We ran r2SCAN on a Zn atom (bonded to 4 O; 2.88 Å from the defect) at interstitial H (charge -1; as a hydroxyl; nearest metals Ga at 2.4 Å, Zn at 2.5 Å, Zn at 2.5 Å, Zn at 2.9 Å and Ga at 3.1 Å) in low-density amorphous InGaZnO4 (5.53 g/cm³) (remark: such values missed their lab check; a learned potential made the glass; it may ionize in a larger cell; metals trap two of the electrons, and in HSE06 such forms are almost never as stable as charge +1; includes a lasting rearrangement of the glass) and found that its C_Q (e²qQ/h) of ⁶⁷Zn is 24.9 MHz and its electric field gradient asymmetry parameter is 0.60.